Calculated properties

- RuRh2Co2Al5 (Cm): hybrid DFT (HSE06) N(E) within ~0.4 eV of EF 0.134 states/eV per atom
- chalcopyrite copper indium telluride, W substitutional on In (WIn), 10% W substitution: DFT (LDA) total magnetization of the cell 1.005 μ_B, largest single-site spin moment (m_max) 0.664 μ_B
- Ag3CuZn12 (P4/mmm), Hg substitutional on Ag (HgAg) (site 2 of 2), 8.33% Hg substitution: DFT (r2SCAN) cell length a 3.867 Å, cell length c 15.48 Å, average distance from the dopant site to its 12 nearest neighbors 2.807 Å, change in cell volume per atom 0.635 %
- Mg3CuAl3Ge2 (P31m), neutral Ge-on-Mg antisite defect (GeMg), 27-atom simulation cell, with respect to the elemental phases: DFT (r2SCAN) defect formation energy 1.30 eV
- (11-20) KZnP surface (P63/mmc), 4.0 Å thick film: DFT (r2SCAN) γ_surf 0.53 J/m^2
- cubic boron arsenide (F-43m), Ni substitutional on B (NiB), 1 out of 27: DFT (LDA) (remark: doubtful) total magnetization of the cell 0.000 μ_B, largest single-site spin moment (m_max) 0.000 μ_B
- NaTePO5 (P-1): DFT-PBEsol (remark: doubtful) hole effective mass mh* harmonically averaged over directions 1.159 m0
- B20 RuGe, Cl substitutional on Ge (ClGe), 6.25% Cl substitution: DFT (r2SCAN) (remark: doubtful) total magnetization of the cell 1 μ_B, largest single-site spin moment (m_max) 0.231 μ_B
- LiZrRhSn (F-43m): hybrid DFT (HSE06) computed largest energy gap near the Fermi level 1.782 eV, computed gap between the highest occupied and lowest unoccupied levels 1.782 eV
- TaCo2Al (Fm-3m), Bi substitutional on Ta (BiTa), 1 out of 8: DFT (r2SCAN) cell length a 5.952 Å, average distance from the dopant site to its 8 nearest neighbors 2.638 Å, change in cell volume per atom 1.563 %
- NbPd12Sn3 (P4/mmm), Sb substitutional on Sn (SbSn) (site 2 of 2), 1 out of 6: hybrid DFT (HSE06) (remark: doubtful: it includes the strain energy of another functional's geometry) ΔE_sub 0.61 eV
- FePt2 (I41/amd): DFT (r2SCAN) cell volume per atom 14.4 A^3/atom
- Ti5GeSi2 (Fmmm), neutral N at an interstitial site (N_i), 32-atom simulation cell, with respect to the elemental phases: PET-OMat-S (machine-learned potential) defect formation energy -1.04 eV
- (100) CaNiSi3 surface (I4mm), 8.1 Å thick film: DFT-PBEsol γ_surf 1.15 J/m^2
- (010) In3SbS6 surface (P21/m), 3.8 Å thick film: rMS-RPBEl computed lowest direct bandgap 2.203 eV
- SiSSe (P21/c): HSE06+D3 average spacing between adjacent layers 6.482 Å